Within WC+SOC, tetragonal Zr4NiGa (space group P4/mcc) (at 6 gigapascals) is found to have a mean density of states in a window of roughly ±0.4 eV centred on E_F of 1.203 states/eV per atom.
hexagonal HfPd6Ge6 (space group P6/mmm) was studied in MS0, where its mean density of states in a window of roughly ±0.4 eV centred on E_F equals 0.478 states/eV per atom.
Within LDA, hexagonal NbW3Se6Te2 (space group P-6m2) (-0.8% uniaxial strain parallel to [1-100]) is found to have a mean density of states in a window of roughly ±0.4 eV centred on E_F of 0.255 states/eV per atom.
Within r2SCAN, monoclinic MnNi2 (space group P21/m) (remark: doubtful: the cell isn't fully relaxed) is found to have a mean density of states in a window of roughly ±0.4 eV centred on E_F of 1.059 states/eV per atom, a spin polarization near E_F of -9.28 % and a maximum local spin moment of 3.650 μ_B.